Calculated properties

Calculations on SiH$_{4}$(ads) on clean Mo(110) (not dissociated, surface concentration 0.89E14 cm-2) with RPBE (remark: partly dissociated, with a bond stretched by over 18%; at best metastable, as a reacted form is lower in r2SCAN+rVV10) yield a shortest adsorbate–surface Si–Mo distance of 2.53 angstrom.